Relaxed structures from a DFT study of these cases:
- a 2-atom Rh cluster on bare monoclinic WO3(001)
- a single Rh adatom on bare monoclinic WO3(001)
- a 3-atom Rh cluster on bare monoclinic WO3(001)
- a 4-atom Rh cluster on bare monoclinic WO3(001)
- a 5-atom Rh cluster on bare monoclinic WO3(001)
- a 6-atom Rh cluster on bare monoclinic WO3(001)

They can include metastable forms and reference structures, such as a clean host or a free molecule. Learned potentials proposed many of the starting structures, and made any amorphous part.

A slab (O96Rh3W32, net moment 0.7 μB), relaxed in rev-vdW-DF2 with the first 64 atoms held:
131
Lattice="10.4162 0 0 -0.0416 10.4161 0 0 0 34.3" pbc="T T F"
O 4.424 1.112 2
O 9.318 1.441 2.007
O 9.612 6.32 2
O 4.089 6.649 2.007
W 4.149 1.048 3.661
W 9.276 1.123 3.662
O 8.126 4.812 3.746
O 2.88 4.854 3.699
W 4.048 6.331 3.662
W 9.336 6.256 3.661
O 2.897 10.02 3.746
O 8.067 10.062 3.699
O 2.665 2.281 3.782
O 5.56 5.126 3.781
O 7.852 7.489 3.782
O 0.332 10.335 3.781
O 7.857 2.3 4.171
O 0.109 2.528 4.24
O 5.28 2.56 4.194
O 0.368 5.108 4.168
O 2.628 7.508 4.171
O 5.297 7.736 4.24
O 0.051 7.768 4.194
O 5.555 10.316 4.168
W 1.564 3.659 4.407
W 6.673 3.763 4.408
W 6.751 8.867 4.407
W 1.444 8.971 4.408
O 9.296 0.739 5.964
O 3.805 1.02 5.976
O 4.067 5.947 5.964
O 8.992 6.228 5.976
O 1.916 3.687 6.095
O 6.723 4.072 6.104
O 7.103 8.895 6.095
O 1.494 9.28 6.104
W 4.214 0.994 7.665
W 9.344 1.102 7.664
O 0.459 2.131 7.727
O 5.624 2.179 7.666
O 8.207 2.538 7.728
O 0.05 4.708 7.725
W 9.402 6.202 7.665
W 4.115 6.31 7.664
O 5.646 7.339 7.727
O 0.395 7.387 7.666
O 2.978 7.746 7.728
O 5.237 9.916 7.725
O 3.039 2.491 8.233
O 5.211 4.751 8.222
O 2.626 5.152 8.223
O 8.226 7.699 8.233
O -0.018 9.959 8.222
O 7.813 10.36 8.223
W 1.601 3.622 8.293
W 6.707 3.694 8.293
O 7.883 5.107 8.284
W 6.788 8.83 8.293
W 1.478 8.902 8.293
O 2.654 10.315 8.284
O 4.554 1.029 9.857
O 9.432 1.367 9.868
O 9.741 6.237 9.857
O 4.203 6.575 9.868
O 6.736 3.275 10.002
O 1.21 3.588 10.014
O 1.498 8.498 10.016
O 6.407 8.784 10.018
W 4.222 1.001 11.58
W 9.42 0.989 11.572
O 3.076 4.7 11.591
W 4.208 6.189 11.571
W 9.412 6.197 11.566
O 8.263 9.895 11.585
O 2.704 2.106 11.653
O 8.347 4.658 11.672
O 5.73 5.101 11.686
O 7.886 7.278 11.669
O 3.087 9.862 11.686
O 0.497 10.307 11.74
O 7.923 2.066 12.103
O 5.29 2.499 12.145
O 0.501 5.128 12.114
O 2.69 7.279 12.12
O 0.044 7.715 12.142
O 5.687 10.308 12.149
O 0.108 2.46 12.198
W 1.591 3.601 12.18
W 6.83 3.595 12.205
O 5.295 7.661 12.212
W 1.589 8.788 12.199
W 6.789 8.791 12.183
O 3.798 0.924 13.711
O 9.348 0.59 13.756
O 4.165 5.74 13.772
O 1.9 3.652 13.93
O 6.931 3.914 13.934
O 9.082 6.094 13.88
O 7.21 8.72 13.918
O 1.617 9.007 14.005
O 5.366 9.798 15.332
W 4.372 1.042 15.363
W 9.473 0.898 15.45
O 5.876 2.037 15.455
W 4.241 6.042 15.472
O 0.571 2.023 15.551
W 9.338 6.092 15.582
O 5.712 7.177 15.69
O 3.104 7.539 15.73
O 8.43 2.414 15.856
O 3.292 2.542 15.871
O 0.099 4.63 15.941
O 0.426 7.201 15.891
W 1.613 3.537 16.131
O 5.329 4.616 16.099
W 1.563 8.665 16.065
W 6.849 8.734 16.078
O 0.088 9.898 16.071
O 2.783 10.254 16.079
O 7.944 10.261 16.086
O 2.748 5.057 16.191
O 8.303 7.579 16.221
W 6.888 3.51 16.277
O 7.999 5.029 16.369
Rh 4.399 9.7 17.22
Rh 2.977 1.32 17.618
O 1.6 3.076 17.844
O 6.246 8.882 17.768
O 6.72 3.096 17.923
O 1.733 8.733 17.871
Rh 2.762 9.73 19.111

A slab (O96Rh4W32, net moment 4.1 μB), relaxed in r2SCAN+rVV10 with the first 64 atoms held:
132
Lattice="10.4162 0 0 -0.0416 10.4161 0 0 0 34.3" pbc="T T F"
O 4.424 1.112 2
O 9.318 1.441 2.007
O 9.612 6.32 2
O 4.089 6.649 2.007
W 4.149 1.048 3.661
W 9.276 1.123 3.662
O 8.126 4.812 3.746
O 2.88 4.854 3.699
W 4.048 6.331 3.662
W 9.336 6.256 3.661
O 2.897 10.02 3.746
O 8.067 10.062 3.699
O 2.665 2.281 3.782
O 5.56 5.126 3.781
O 7.852 7.489 3.782
O 0.332 10.335 3.781
O 7.857 2.3 4.171
O 0.109 2.528 4.24
O 5.28 2.56 4.194
O 0.368 5.108 4.168
O 2.628 7.508 4.171
O 5.297 7.736 4.24
O 0.051 7.768 4.194
O 5.555 10.316 4.168
W 1.564 3.659 4.407
W 6.673 3.763 4.408
W 6.751 8.867 4.407
W 1.444 8.971 4.408
O 9.296 0.739 5.964
O 3.805 1.02 5.976
O 4.067 5.947 5.964
O 8.992 6.228 5.976
O 1.916 3.687 6.095
O 6.723 4.072 6.104
O 7.103 8.895 6.095
O 1.494 9.28 6.104
W 4.214 0.994 7.665
W 9.344 1.102 7.664
O 0.459 2.131 7.727
O 5.624 2.179 7.666
O 8.207 2.538 7.728
O 0.05 4.708 7.725
W 9.402 6.202 7.665
W 4.115 6.31 7.664
O 5.646 7.339 7.727
O 0.395 7.387 7.666
O 2.978 7.746 7.728
O 5.237 9.916 7.725
O 3.039 2.491 8.233
O 5.211 4.751 8.222
O 2.626 5.152 8.223
O 8.226 7.699 8.233
O -0.018 9.959 8.222
O 7.813 10.36 8.223
W 1.601 3.622 8.293
W 6.707 3.694 8.293
O 7.883 5.107 8.284
W 6.788 8.83 8.293
W 1.478 8.902 8.293
O 2.654 10.315 8.284
O 4.554 1.029 9.857
O 9.432 1.367 9.868
O 9.741 6.237 9.857
O 4.203 6.575 9.868
O 6.741 3.254 9.981
O 1.202 3.596 9.992
O 1.507 8.47 9.985
O 6.395 8.805 9.995
W 9.468 0.916 11.547
W 4.133 0.994 11.545
W 4.244 6.112 11.55
W 9.322 6.196 11.546
O 2.715 2.14 11.599
O 3.069 4.713 11.551
O 8.327 4.663 11.612
O 5.767 5.097 11.611
O 7.91 7.346 11.603
O 3.095 9.879 11.61
O 8.263 9.926 11.553
O 0.527 10.315 11.634
O 7.959 2.082 12.11
O 5.286 2.506 12.111
O 0.507 5.148 12.11
O 2.746 7.307 12.119
O 0.066 7.709 12.115
O 5.687 10.352 12.107
O 0.11 2.468 12.151
W 6.817 3.502 12.18
W 1.518 3.629 12.165
O 5.327 7.663 12.181
W 1.589 8.712 12.172
W 6.714 8.845 12.163
O 3.843 0.942 13.707
O 4.245 5.738 13.669
O 9.033 6.126 13.703
O 9.466 0.601 13.753
O 1.893 3.557 13.874
O 6.867 3.854 13.895
O 7.165 8.846 13.861
O 1.629 9.096 13.886
W 4.184 0.951 15.397
W 4.257 6.126 15.359
W 9.373 6.152 15.395
O 5.719 7.308 15.382
W 9.488 0.853 15.459
O 0.417 7.332 15.543
O 5.648 2.126 15.608
O 3.094 7.573 15.552
O 0.165 4.745 15.73
O 5.382 9.963 15.654
O 0.466 2.091 15.75
O 8.303 2.3 15.808
O 2.803 5.019 15.868
O 3.098 2.343 16.049
W 6.801 8.743 16.045
W 6.884 3.479 16.14
W 1.623 3.565 16.099
O 5.377 4.759 16.083
O 8.052 4.963 16.07
O 8.284 7.53 16.063
W 1.637 8.712 16.07
O 0.178 9.934 16.112
O 2.845 10.18 16.09
O 8.018 10.182 16.093
O 1.704 8.301 17.785
O 6.387 8.554 17.757
O 6.754 3.33 17.882
O 1.546 3.667 17.866
Rh 5.305 4.888 18.353
Rh 5.034 7.207 18.46
Rh 3.054 4.646 18.841
Rh 2.828 6.936 18.8

A slab (O96Rh4W32, net moment 4.1 μB), relaxed in r2SCAN+rVV10 with the first 64 atoms held:
132
Lattice="10.4162 0 0 -0.0416 10.4161 0 0 0 34.3" pbc="T T F"
O 4.424 1.112 2
O 9.318 1.441 2.007
O 9.612 6.32 2
O 4.089 6.649 2.007
W 4.149 1.048 3.661
W 9.276 1.123 3.662
O 8.126 4.812 3.746
O 2.88 4.854 3.699
W 4.048 6.331 3.662
W 9.336 6.256 3.661
O 2.897 10.02 3.746
O 8.067 10.062 3.699
O 2.665 2.281 3.782
O 5.56 5.126 3.781
O 7.852 7.489 3.782
O 0.332 10.335 3.781
O 7.857 2.3 4.171
O 0.109 2.528 4.24
O 5.28 2.56 4.194
O 0.368 5.108 4.168
O 2.628 7.508 4.171
O 5.297 7.736 4.24
O 0.051 7.768 4.194
O 5.555 10.316 4.168
W 1.564 3.659 4.407
W 6.673 3.763 4.408
W 6.751 8.867 4.407
W 1.444 8.971 4.408
O 9.296 0.739 5.964
O 3.805 1.02 5.976
O 4.067 5.947 5.964
O 8.992 6.228 5.976
O 1.916 3.687 6.095
O 6.723 4.072 6.104
O 7.103 8.895 6.095
O 1.494 9.28 6.104
W 4.214 0.994 7.665
W 9.344 1.102 7.664
O 0.459 2.131 7.727
O 5.624 2.179 7.666
O 8.207 2.538 7.728
O 0.05 4.708 7.725
W 9.402 6.202 7.665
W 4.115 6.31 7.664
O 5.646 7.339 7.727
O 0.395 7.387 7.666
O 2.978 7.746 7.728
O 5.237 9.916 7.725
O 3.039 2.491 8.233
O 5.211 4.751 8.222
O 2.626 5.152 8.223
O 8.226 7.699 8.233
O -0.018 9.959 8.222
O 7.813 10.36 8.223
W 1.601 3.622 8.293
W 6.707 3.694 8.293
O 7.883 5.107 8.284
W 6.788 8.83 8.293
W 1.478 8.902 8.293
O 2.654 10.315 8.284
O 4.554 1.029 9.857
O 9.432 1.367 9.868
O 9.741 6.237 9.857
O 4.203 6.575 9.868
O 6.731 3.26 9.982
O 1.206 3.587 9.992
O 1.498 8.478 9.987
O 6.405 8.8 9.997
W 9.461 0.917 11.548
W 4.137 0.985 11.547
O 3.067 4.706 11.536
W 4.235 6.107 11.546
W 9.325 6.186 11.546
O 2.719 2.135 11.62
O 8.329 4.656 11.599
O 5.762 5.096 11.635
O 7.912 7.337 11.625
O 3.093 9.879 11.605
O 8.275 9.914 11.57
O 0.524 10.318 11.652
O 7.952 2.072 12.076
O 5.287 2.505 12.127
O 0.512 5.145 12.1
O 2.735 7.31 12.093
O 0.06 7.707 12.125
O 5.695 10.35 12.097
O 0.109 2.467 12.16
W 6.818 3.496 12.175
W 1.52 3.623 12.174
O 5.322 7.664 12.178
W 1.579 8.713 12.173
W 6.714 8.836 12.173
O 4.173 5.773 13.642
O 3.867 0.905 13.713
O 9.054 6.079 13.711
O 9.425 0.652 13.783
O 1.888 3.572 13.885
O 6.936 3.81 13.894
O 7.139 8.844 13.877
O 1.633 9.092 13.889
W 4.245 6.111 15.335
W 4.195 0.942 15.406
W 9.383 6.139 15.403
O 5.686 7.32 15.421
W 9.466 0.874 15.494
O 0.408 7.343 15.536
O 5.653 2.118 15.593
O 3.075 7.568 15.563
O 5.38 9.958 15.729
O 0.458 2.106 15.774
O 0.19 4.756 15.784
O 8.283 2.291 15.924
O 5.411 4.75 15.873
O 2.826 5.008 15.918
O 3.101 2.332 16.046
O 8.279 7.515 16.046
W 6.841 3.518 16.129
W 1.637 3.558 16.137
O 8.063 4.956 16.092
W 1.632 8.717 16.066
W 6.798 8.725 16.073
O 0.178 9.948 16.122
O 2.838 10.177 16.092
O 8.017 10.16 16.11
O 1.714 8.286 17.784
O 6.43 8.488 17.792
O 6.578 3.45 17.877
O 1.591 3.641 17.904
Rh 5.231 7.058 18.623
Rh 5.3 4.777 18.837
Rh 2.962 7.016 18.755
Rh 2.996 4.739 18.937

A slab (O96Rh4W32, net moment 2 μB), relaxed in r2SCAN+rVV10 with the first 64 atoms held:
132
Lattice="10.4162 0 0 -0.0416 10.4161 0 0 0 34.3" pbc="T T F"
O 4.424 1.112 2
O 9.318 1.441 2.007
O 9.612 6.32 2
O 4.089 6.649 2.007
W 4.149 1.048 3.661
W 9.276 1.123 3.662
O 8.126 4.812 3.746
O 2.88 4.854 3.699
W 4.048 6.331 3.662
W 9.336 6.256 3.661
O 2.897 10.02 3.746
O 8.067 10.062 3.699
O 2.665 2.281 3.782
O 5.56 5.126 3.781
O 7.852 7.489 3.782
O 0.332 10.335 3.781
O 7.857 2.3 4.171
O 0.109 2.528 4.24
O 5.28 2.56 4.194
O 0.368 5.108 4.168
O 2.628 7.508 4.171
O 5.297 7.736 4.24
O 0.051 7.768 4.194
O 5.555 10.316 4.168
W 1.564 3.659 4.407
W 6.673 3.763 4.408
W 6.751 8.867 4.407
W 1.444 8.971 4.408
O 9.296 0.739 5.964
O 3.805 1.02 5.976
O 4.067 5.947 5.964
O 8.992 6.228 5.976
O 1.916 3.687 6.095
O 6.723 4.072 6.104
O 7.103 8.895 6.095
O 1.494 9.28 6.104
W 4.214 0.994 7.665
W 9.344 1.102 7.664
O 0.459 2.131 7.727
O 5.624 2.179 7.666
O 8.207 2.538 7.728
O 0.05 4.708 7.725
W 9.402 6.202 7.665
W 4.115 6.31 7.664
O 5.646 7.339 7.727
O 0.395 7.387 7.666
O 2.978 7.746 7.728
O 5.237 9.916 7.725
O 3.039 2.491 8.233
O 5.211 4.751 8.222
O 2.626 5.152 8.223
O 8.226 7.699 8.233
O -0.018 9.959 8.222
O 7.813 10.36 8.223
W 1.601 3.622 8.293
W 6.707 3.694 8.293
O 7.883 5.107 8.284
W 6.788 8.83 8.293
W 1.478 8.902 8.293
O 2.654 10.315 8.284
O 4.554 1.029 9.857
O 9.432 1.367 9.868
O 9.741 6.237 9.857
O 4.203 6.575 9.868
O 6.729 3.262 9.98
O 1.189 3.592 9.985
O 1.501 8.478 9.983
O 6.399 8.805 9.994
W 9.462 0.92 11.546
W 4.136 0.995 11.547
O 3.063 4.716 11.533
W 9.329 6.191 11.548
O 2.715 2.137 11.584
O 8.325 4.665 11.606
W 4.225 6.118 11.565
O 7.911 7.341 11.617
O 3.096 9.886 11.624
O 8.27 9.916 11.552
O 0.527 10.321 11.633
O 5.753 5.103 11.657
O 7.951 2.075 12.073
O 5.284 2.509 12.121
O 0.504 5.148 12.107
O 2.731 7.321 12.097
O 0.056 7.714 12.115
O 5.697 10.357 12.104
O 0.105 2.463 12.16
W 6.816 3.503 12.175
W 1.52 3.624 12.156
O 5.322 7.68 12.169
W 1.574 8.726 12.182
W 6.715 8.842 12.161
O 9.43 0.605 13.744
O 3.844 0.955 13.719
O 4.161 5.833 13.696
O 9.053 6.119 13.722
O 1.931 3.559 13.842
O 6.938 3.808 13.89
O 7.15 8.842 13.869
O 1.596 9.108 13.892
W 9.47 0.935 15.436
W 4.158 0.982 15.415
W 4.249 6.192 15.428
W 9.36 6.165 15.418
O 5.361 7.665 15.428
O 0.164 2.408 15.598
O 2.693 7.33 15.621
O 5.352 2.432 15.653
O 0.453 5.085 15.662
O 0.069 7.663 15.676
O 5.621 10.289 15.655
O 8.02 2.066 15.855
O 3.106 4.699 15.94
O 5.759 5.082 15.868
O 7.949 7.291 16.009
W 6.808 8.817 16.024
O 3.072 9.941 16.042
O 2.795 2.074 16.089
W 1.614 3.598 16.136
O 8.354 4.717 16.088
W 1.55 8.798 16.142
O 8.28 9.969 16.104
O 0.404 10.299 16.14
W 6.855 3.52 16.153
Rh 3.14 6.953 17.75
O 6.391 8.705 17.726
O 1.365 3.662 17.814
Rh 4.967 5.346 17.849
O 6.618 3.466 17.861
O 1.561 8.469 17.861
Rh 5.213 7.575 18.913
Rh 3.804 5.983 19.919

A slab (O96Rh4W32, net moment 2 μB), relaxed in r2SCAN+rVV10 with the first 64 atoms held:
132
Lattice="10.4162 0 0 -0.0416 10.4161 0 0 0 34.3" pbc="T T F"
O 4.424 1.112 2
O 9.318 1.441 2.007
O 9.612 6.32 2
O 4.089 6.649 2.007
W 4.149 1.048 3.661
W 9.276 1.123 3.662
O 8.126 4.812 3.746
O 2.88 4.854 3.699
W 4.048 6.331 3.662
W 9.336 6.256 3.661
O 2.897 10.02 3.746
O 8.067 10.062 3.699
O 2.665 2.281 3.782
O 5.56 5.126 3.781
O 7.852 7.489 3.782
O 0.332 10.335 3.781
O 7.857 2.3 4.171
O 0.109 2.528 4.24
O 5.28 2.56 4.194
O 0.368 5.108 4.168
O 2.628 7.508 4.171
O 5.297 7.736 4.24
O 0.051 7.768 4.194
O 5.555 10.316 4.168
W 1.564 3.659 4.407
W 6.673 3.763 4.408
W 6.751 8.867 4.407
W 1.444 8.971 4.408
O 9.296 0.739 5.964
O 3.805 1.02 5.976
O 4.067 5.947 5.964
O 8.992 6.228 5.976
O 1.916 3.687 6.095
O 6.723 4.072 6.104
O 7.103 8.895 6.095
O 1.494 9.28 6.104
W 4.214 0.994 7.665
W 9.344 1.102 7.664
O 0.459 2.131 7.727
O 5.624 2.179 7.666
O 8.207 2.538 7.728
O 0.05 4.708 7.725
W 9.402 6.202 7.665
W 4.115 6.31 7.664
O 5.646 7.339 7.727
O 0.395 7.387 7.666
O 2.978 7.746 7.728
O 5.237 9.916 7.725
O 3.039 2.491 8.233
O 5.211 4.751 8.222
O 2.626 5.152 8.223
O 8.226 7.699 8.233
O -0.018 9.959 8.222
O 7.813 10.36 8.223
W 1.601 3.622 8.293
W 6.707 3.694 8.293
O 7.883 5.107 8.284
W 6.788 8.83 8.293
W 1.478 8.902 8.293
O 2.654 10.315 8.284
O 4.554 1.029 9.857
O 9.432 1.367 9.868
O 9.741 6.237 9.857
O 4.203 6.575 9.868
O 6.732 3.263 9.98
O 1.191 3.591 9.986
O 1.505 8.479 9.983
O 6.399 8.804 9.994
W 9.461 0.92 11.546
W 4.14 0.996 11.548
O 3.061 4.717 11.533
W 9.331 6.193 11.549
O 2.716 2.138 11.588
O 8.323 4.667 11.612
W 4.224 6.119 11.563
O 7.91 7.345 11.616
O 3.095 9.888 11.632
O 8.267 9.918 11.551
O 0.527 10.318 11.633
O 5.752 5.1 11.658
O 7.954 2.077 12.079
O 5.285 2.508 12.118
O 0.5 5.146 12.109
O 2.733 7.32 12.096
O 0.059 7.714 12.111
O 5.695 10.357 12.101
O 0.108 2.461 12.165
W 6.817 3.507 12.18
W 1.522 3.623 12.159
O 5.322 7.678 12.171
W 1.575 8.727 12.184
W 6.716 8.841 12.163
O 9.435 0.594 13.738
O 3.86 0.958 13.729
O 4.164 5.833 13.693
O 9.053 6.134 13.72
O 1.94 3.563 13.843
O 6.928 3.809 13.896
O 7.146 8.846 13.872
O 1.595 9.098 13.898
W 9.517 0.88 15.436
W 4.191 0.951 15.423
W 4.29 6.13 15.431
W 9.381 6.135 15.414
O 5.743 7.272 15.472
O 0.537 2.034 15.639
O 5.725 2.034 15.641
O 0.45 7.288 15.627
O 3.104 7.651 15.619
O 0.134 4.695 15.678
O 5.335 9.912 15.655
O 8.4 2.344 15.857
O 5.386 4.627 15.907
O 2.749 5.048 15.912
O 8.328 7.574 16.024
W 6.839 8.78 16.031
O 3.171 2.386 16.066
W 1.634 3.565 16.14
O 8.029 4.998 16.093
W 1.604 8.742 16.138
O 0.122 9.918 16.13
O 2.791 10.235 16.103
O 7.995 10.253 16.067
W 6.912 3.453 16.162
Rh 3.281 6.976 17.736
O 6.479 8.608 17.74
O 1.425 3.568 17.824
O 6.712 3.363 17.87
Rh 5.008 5.241 17.908
O 1.632 8.402 17.856
Rh 5.332 7.492 18.951
Rh 3.799 5.868 19.882

A slab (O96Rh4W32, net moment 2 μB), relaxed in r2SCAN+rVV10 with the first 64 atoms held:
132
Lattice="10.4162 0 0 -0.0416 10.4161 0 0 0 34.3" pbc="T T F"
O 4.424 1.112 2
O 9.318 1.441 2.007
O 9.612 6.32 2
O 4.089 6.649 2.007
W 4.149 1.048 3.661
W 9.276 1.123 3.662
O 8.126 4.812 3.746
O 2.88 4.854 3.699
W 4.048 6.331 3.662
W 9.336 6.256 3.661
O 2.897 10.02 3.746
O 8.067 10.062 3.699
O 2.665 2.281 3.782
O 5.56 5.126 3.781
O 7.852 7.489 3.782
O 0.332 10.335 3.781
O 7.857 2.3 4.171
O 0.109 2.528 4.24
O 5.28 2.56 4.194
O 0.368 5.108 4.168
O 2.628 7.508 4.171
O 5.297 7.736 4.24
O 0.051 7.768 4.194
O 5.555 10.316 4.168
W 1.564 3.659 4.407
W 6.673 3.763 4.408
W 6.751 8.867 4.407
W 1.444 8.971 4.408
O 9.296 0.739 5.964
O 3.805 1.02 5.976
O 4.067 5.947 5.964
O 8.992 6.228 5.976
O 1.916 3.687 6.095
O 6.723 4.072 6.104
O 7.103 8.895 6.095
O 1.494 9.28 6.104
W 4.214 0.994 7.665
W 9.344 1.102 7.664
O 0.459 2.131 7.727
O 5.624 2.179 7.666
O 8.207 2.538 7.728
O 0.05 4.708 7.725
W 9.402 6.202 7.665
W 4.115 6.31 7.664
O 5.646 7.339 7.727
O 0.395 7.387 7.666
O 2.978 7.746 7.728
O 5.237 9.916 7.725
O 3.039 2.491 8.233
O 5.211 4.751 8.222
O 2.626 5.152 8.223
O 8.226 7.699 8.233
O -0.018 9.959 8.222
O 7.813 10.36 8.223
W 1.601 3.622 8.293
W 6.707 3.694 8.293
O 7.883 5.107 8.284
W 6.788 8.83 8.293
W 1.478 8.902 8.293
O 2.654 10.315 8.284
O 4.554 1.029 9.857
O 9.432 1.367 9.868
O 9.741 6.237 9.857
O 4.203 6.575 9.868
O 6.736 3.242 9.974
O 1.212 3.592 9.992
O 1.506 8.468 9.983
O 6.409 8.799 9.992
W 9.467 0.916 11.545
W 4.151 0.985 11.55
W 9.333 6.18 11.549
O 2.729 2.136 11.624
O 3.078 4.718 11.582
O 8.34 4.652 11.577
O 5.772 5.1 11.594
W 4.255 6.117 11.563
O 7.918 7.333 11.645
O 3.102 9.88 11.606
O 8.28 9.908 11.562
O 0.535 10.318 11.615
O 7.962 2.071 12.093
O 5.29 2.507 12.125
O 0.513 5.143 12.106
O 2.74 7.317 12.113
O 0.066 7.708 12.114
O 5.71 10.359 12.085
O 0.118 2.462 12.153
W 6.823 3.501 12.158
W 1.531 3.62 12.177
O 5.329 7.679 12.161
W 1.583 8.715 12.157
W 6.729 8.842 12.186
O 9.461 0.587 13.731
O 3.899 0.885 13.721
O 4.286 5.83 13.695
O 9.054 6.08 13.728
O 6.928 3.885 13.849
O 1.893 3.552 13.883
O 7.122 8.862 13.893
O 1.602 9.114 13.875
W 4.227 0.95 15.414
W 9.455 0.895 15.427
W 4.215 6.145 15.435
W 9.384 6.131 15.421
O 5.715 2.052 15.535
O 3.095 7.622 15.474
O 0.451 7.272 15.551
O 5.759 7.298 15.645
O 8.369 2.382 15.66
O 0.516 2.009 15.763
O 0.114 4.673 15.757
O 5.347 9.922 15.809
O 5.353 4.635 15.899
O 2.711 5.04 15.889
O 3.166 2.373 16.048
O 8.352 7.603 16.03
W 1.609 8.755 16.01
O 2.787 10.229 16.046
W 6.848 3.524 16.128
O 8.007 5.041 16.132
O 0.106 9.897 16.076
O 7.986 10.288 16.117
W 1.596 3.499 16.155
W 6.861 8.792 16.174
O 1.762 8.349 17.713
O 6.774 3.228 17.798
Rh 5.271 6.976 17.766
O 1.554 3.596 17.869
Rh 3.548 5.26 17.855
O 6.665 8.654 17.91
Rh 3.121 7.445 18.899
Rh 4.649 5.989 19.936

A slab (O96Rh4W32, net moment 4.4 μB), relaxed in r2SCAN+rVV10 with the first 64 atoms held:
132
Lattice="10.4162 0 0 -0.0416 10.4161 0 0 0 34.3" pbc="T T F"
O 4.424 1.112 2
O 9.318 1.441 2.007
O 9.612 6.32 2
O 4.089 6.649 2.007
W 4.149 1.048 3.661
W 9.276 1.123 3.662
O 8.126 4.812 3.746
O 2.88 4.854 3.699
W 4.048 6.331 3.662
W 9.336 6.256 3.661
O 2.897 10.02 3.746
O 8.067 10.062 3.699
O 2.665 2.281 3.782
O 5.56 5.126 3.781
O 7.852 7.489 3.782
O 0.332 10.335 3.781
O 7.857 2.3 4.171
O 0.109 2.528 4.24
O 5.28 2.56 4.194
O 0.368 5.108 4.168
O 2.628 7.508 4.171
O 5.297 7.736 4.24
O 0.051 7.768 4.194
O 5.555 10.316 4.168
W 1.564 3.659 4.407
W 6.673 3.763 4.408
W 6.751 8.867 4.407
W 1.444 8.971 4.408
O 9.296 0.739 5.964
O 3.805 1.02 5.976
O 4.067 5.947 5.964
O 8.992 6.228 5.976
O 1.916 3.687 6.095
O 6.723 4.072 6.104
O 7.103 8.895 6.095
O 1.494 9.28 6.104
W 4.214 0.994 7.665
W 9.344 1.102 7.664
O 0.459 2.131 7.727
O 5.624 2.179 7.666
O 8.207 2.538 7.728
O 0.05 4.708 7.725
W 9.402 6.202 7.665
W 4.115 6.31 7.664
O 5.646 7.339 7.727
O 0.395 7.387 7.666
O 2.978 7.746 7.728
O 5.237 9.916 7.725
O 3.039 2.491 8.233
O 5.211 4.751 8.222
O 2.626 5.152 8.223
O 8.226 7.699 8.233
O -0.018 9.959 8.222
O 7.813 10.36 8.223
W 1.601 3.622 8.293
W 6.707 3.694 8.293
O 7.883 5.107 8.284
W 6.788 8.83 8.293
W 1.478 8.902 8.293
O 2.654 10.315 8.284
O 4.554 1.029 9.857
O 9.432 1.367 9.868
O 9.741 6.237 9.857
O 4.203 6.575 9.868
O 6.749 3.27 9.993
O 1.216 3.598 10.004
O 1.514 8.484 9.997
O 6.407 8.807 10.008
W 4.187 1.021 11.547
W 9.376 6.225 11.549
W 9.46 0.983 11.552
O 2.714 2.134 11.623
O 3.047 4.732 11.596
O 5.718 5.067 11.637
W 4.237 6.178 11.557
O 7.909 7.344 11.624
O 8.241 9.946 11.596
O 8.305 4.689 11.665
O 3.071 9.902 11.652
O 0.476 10.284 11.662
O 7.952 2.092 12.123
O 5.301 2.486 12.104
O 0.464 5.107 12.119
O 2.736 7.31 12.122
O 0.08 7.692 12.108
W 6.767 8.845 12.146
O 5.646 10.309 12.122
O 0.123 2.449 12.151
W 1.571 3.631 12.152
W 6.832 3.561 12.171
O 5.338 7.644 12.178
W 1.607 8.77 12.157
O 3.82 0.964 13.732
O 4.239 5.728 13.7
O 9.017 6.161 13.73
O 9.464 0.601 13.793
O 1.881 3.551 13.895
O 6.841 3.855 13.922
O 7.169 8.839 13.882
O 1.618 9.1 13.907
W 4.179 0.963 15.407
W 4.265 6.135 15.374
W 9.374 6.174 15.405
O 5.758 7.262 15.389
W 9.496 0.854 15.485
O 3.148 7.622 15.521
O 5.664 2.095 15.639
O 0.451 7.296 15.551
O 5.369 9.942 15.59
O 0.123 4.72 15.703
O 0.473 2.077 15.803
O 8.323 2.345 15.783
O 2.759 5.079 15.881
O 3.117 2.389 16.025
W 1.651 8.723 16.021
W 6.809 8.768 15.984
W 6.897 3.493 16.088
W 1.622 3.586 16.052
O 5.33 4.729 16.1
O 8.017 5.012 16.081
O 8.328 7.585 16.06
O 0.17 9.909 16.106
O 2.842 10.212 16.122
O 8 10.225 16.135
O 1.727 8.285 17.733
O 6.347 8.531 17.682
O 6.747 3.353 17.834
O 1.562 3.692 17.824
Rh 5.285 4.862 18.38
Rh 5.028 7.19 18.44
Rh 2.823 6.946 18.794
Rh 3.031 4.651 18.86
